crystal  symmetry  system  functional  remark  result  measured
orthorhombic Al1 Ga1 In2 N4  Amm2, no. 38  -  GGA-PBEsol  -  volume 13 Å³/atom  -
orthorhombic Mo1 Nb2 O8  Cmm2, no. 35  at a pressure of 5 GPa  GW (G0W0 from r2SCAN)  -  calculated band gap 2.5 eV  -
BAl2N2As  P3m1  -  HSE  -  electron effective mass 0.28 m_e  -
tetragonal In5 La1 Mn1  P4/mmm, no. 123  -  PBEsol+DMFT  -  largest lasting moment of a d shell in the paramagnet 2.911 μB; largest instantaneous moment of a d shell 3.194 μB  -
monoclinic S4 Se2 Sn2 Zr1  C2/m, no. 12  (001)-plane biaxial strain: +3%, cell clamped out of plane  r2SCAN+D3(BJ)  -  energy relative to the unstrained cell 18.84 meV/atom; mean in-plane stress, positive in tension 3.994 GPa  -
Nb15Co  Cmmm  -  MGGAC  -  density of states within about 0.4 eV of the Fermi level 1.148 states/eV per atom  -
tetragonal Na3 O4 W1  I-42m, no. 121  -  GGA-PBEsol  -  volume 15 Å³/atom  -
orthorhombic Cd1 Sn1 Te4 Zn2  Ama2, no. 40  -  r²SCAN  doubtful: it includes the strain energy of another functional's geometry  formation energy -0.4 eV/atom  -
Nb2C  Pnnm  -  RPA@r2SCAN  -  formation energy -0.6 eV/atom  Nb2C (phase not stated): formation enthalpy -194.97 kJ/mol (298 K)
TiReS3Se  R3m  -  LDA  -  magnetic moment 0.0 μB/atom  -
D019 Ni3In  -  under biaxial strain of +3% in the (0001) plane  HSE  -  density of states within about 0.2 eV of the Fermi level 0.339 states/eV per atom; spin polarisation near the Fermi level -32.75 %; largest spin moment on one atom 0.676 μB  -
trigonal Ag1 Cu4 In4 Pt3  P3m1, no. 156  -  PET-OMat-S (machine-learned potential)  -  formation energy -0.1 eV/atom  -